First-principles data

formation of GeH2F(SiH3) and H2 from HF and SiH3(GeH3) in aqueous solution, in pure water, 1 M undissociated molecules, continuum solvation only by r2SCAN-D4/SMD//B3LYP-D4 (remark: checked against only a few measurements; the continuum hydrates HF too weakly) -> Gibbs free energy of reaction at 25 °C -29.1 kJ/mol
the aqueous reaction HCl + Y(OH)2(OYF2(H2O))(H2O) → YF2Cl(H2O) + Y(OH)3(H2O), undissociated molecules at 1 mol/L in pure water, no explicit solvent by ωB97M-V/C-PCM//B3LYP-D4 (remark: checked against only a few measurements) -> Gibbs free energy of reaction at 25 °C -23.8 kJ/mol
formation of SBr(GeH3) and GeH2Br(OH) from Br2 and S(GeH3)(GeH2OH) in aqueous solution, in pure water, 1 M undissociated molecules, continuum solvation only by LC-ωPBE-D3(BJ)/SMD//B3LYP-D4 (remark: checked against only a few measurements) -> Gibbs free energy of reaction at 25 °C -71.2 kJ/mol
process HF + Ta(O)(OH)2(NHTa(O)(OH)2) → Ta(O)(OH)2(NH2) + Ta(O)F(OH)2 in the aqueous phase, in pure water, 1 M undissociated molecules, continuum solvation only by r2SCAN-D4/SMD//B3LYP-D4 (remark: checked against only a few measurements; the continuum hydrates HF too weakly) -> Gibbs free energy of reaction at 25 °C -84.4 kJ/mol
aqueous reaction CH3C(O)OOH + SiF3(Si(SiH3)3) → CH3COOH + SiF3(OSi(SiH3)3), in pure water, 1 M undissociated molecules, continuum solvation only by r2SCAN-D4/SMD//B3LYP-D4 (remark: checked against only a few measurements) -> Gibbs free energy of reaction at 25 °C -482.8 kJ/mol
formation of H2O and GeF3(OSiH3) from H2O2 and GeF3(SiH3) in aqueous solution, in pure water, 1 M undissociated molecules, continuum solvation only by PBE0-D3(BJ)/SMD//B3LYP-D4 (remark: checked against only a few measurements) -> Gibbs free energy of reaction at 25 °C -384.4 kJ/mol
aqueous reaction H3PO4 + In(OH)2(OGa(OH)2(H2O))(H2O) → P(O)(OH)2(OIn(OH)2(H2O)) + Ga(OH)3(H2O), in pure water, 1 M undissociated molecules, continuum solvation only by ωB97M-V/SMD//B3LYP-D4 (remark: checked against only a few measurements) -> Gibbs free energy of reaction at 25 °C -10.4 kJ/mol, Eel(products) − Eel(reactants) -3.1 kJ/mol
formation of Si(OH)(GeH3)2(SiH3) and H2 from H2O and SiH(GeH3)2(SiH3) in aqueous solution, in pure water, 1 M undissociated molecules, continuum solvation only by r2SCAN-D4/SMD//B3LYP-D4 (remark: checked against only a few measurements) -> Gibbs free energy of reaction at 25 °C -42.1 kJ/mol